First-principles data

2H-MoS2 [P63/mmc], F on S's site next to O on S's site, 2H polytype, at the measured lattice, charge +1, C3v symmetry; PBEsol; ⟨d(O–Mo)⟩ over 3 Mo neighbors of the defect O 2.032 Å; ⟨d(F–Mo)⟩ over 3 Mo neighbors of the defect F 2.213 Å